{"compound": "BiCu3Se4", "space_group": "I-42m", "method": "HSE06", "computed band gap [eV]": 0.00}
{"compound": "NbSe4Ti", "space_group": "C2/m", "method": "r²SCAN+rVV10", "computed band gap [eV]": 0.00}
{"compound": "La9In5S21", "space_group": "R3", "method": "HSE06", "computed band gap [eV]": 2.84}
{"compound": "BaMnSnF6", "space_group": "P3", "method": "HSE06", "computed band gap [eV]": 5.34}
{"compound": "PtSnTe4", "space_group": "P2/m", "method": "HSE06", "computed band gap [eV]": 0.00}
{"compound": "Ba3InRh2O9", "space_group": "P63/mmc", "method": "r²SCAN", "computed band gap [eV]": 0.17}
{"compound": "Li2EuSiSe4", "space_group": "I-42m", "method": "HSE06", "computed band gap [eV]": 2.49}
{"compound": "Co2Ge3Y2", "space_group": "Cmcm", "method": "HSE06", "computed band gap [eV]": 0.00}